First-principles data

Compound, Symmetry, Theory, net magnetic moment μ [μB/atom]
RhTi3Te6, R-3, DFT-r2SCAN, 0.00
NiPd2Cu, P4/mmm, DFT-r2SCAN, 0.35